W$_{2}$MoSi$_{6}$ [No. 69], (010)-oriented surface, 7.9 Å thick by DFT (PBE) -> DOS near E$_{F}$ (about ±0.2 eV) 0.590 states/eV per atom
WTaSi$_{4}$ [No. 65], (100)-oriented surface, 9.2 Å thick by DFT-LDA -> DOS near E$_{F}$ (about ±0.2 eV) 0.539 states/eV per atom
HfNi$_{4}$As$_{2}$, film with its surfaces parallel to the (001) planes, film thickness ~8 Å, plane indexed on the ordered lattice by DFT (PBE) -> DOS near E$_{F}$ (about ±0.2 eV) 0.836 states/eV per atom
hexagonal close-packed lutecium, (0001)-oriented surface, 5.5 Å thick by DFT (PBEsol) -> DOS near E$_{F}$ (about ±0.2 eV) 2.770 states/eV per atom